Simulation summary

When a 2D sheet of scandium(III) selenide is calculated with DFT-LDA, the calculated energy band gap is 1.2 eV. When a sheet of SnZnS2 (two layers, turned 180°, S over a hollow) is calculated with DFT (PBEsol), the calculated energy band gap is 0.0 eV. When CuNiZn2Ge in P2/m (1 + 1 superlattice) is calculated with HSE06 hybrid DFT, the calculated energy band gap is 0.0 eV. We ran r2SCAN50 on Sr2BiBr in R-3m and found that its calculated energy band gap is 3.0 eV. When As1 Cu3 P1 Y1 in P3m1 (1 + 1 superlattice) is calculated with HSE06 hybrid DFT, the calculated energy band gap is 0.0 eV. We ran TPSS on Cu2 Ge1 P2 Si1 Zr2 in P-4m2 (1 + 1 superlattice) and found that its calculated energy band gap is 0.0 eV. When YPtPdIn in P63mc is calculated with vdW-DF3-opt1, the calculated energy band gap is 0.0 eV. We ran HSE06 hybrid DFT on F1 Sc1 Se1 in P4/nmm and found that its calculated energy band gap is 1.3 eV. We ran DFT (PBEsol) on Co2 Cu1 Pd1 Pt1 Si1 in Pmm2 (3 + 3 superlattice) and found that its calculated energy band gap is 0.0 eV. When LaTaO4 in Cmc21 is calculated with evGW0@r2SCAN, the calculated energy band gap is 5.6 eV. When Fe1 Ru1 Si4 in P4/mmm (1 + 1 superlattice) is calculated with HSE06 hybrid DFT, the calculated energy band gap is 0.0 eV. We ran r2SCAN meta-GGA on Ni2 W1 in Cmcm and found that its calculated energy band gap is 0.0 eV. We ran HSE06 hybrid DFT on Ba1 Ca2 O1 Sn1 in P4/mmm and found that its calculated energy band gap is 0.0 eV. We ran DFT (PBEsol) on Pt2Pd2Fe3Co3 in Pmm2 (1 + 1 superlattice) and found that its calculated energy band gap is 0.0 eV. We ran DFT-LDA on Al2 Cu1 Li1 S4 in I-4 and found that its calculated energy band gap is 2.4 eV. When a 2D sheet of Ge1 Ni3 Te2 is calculated with LDA+SOC, the calculated energy band gap is 0.0 eV.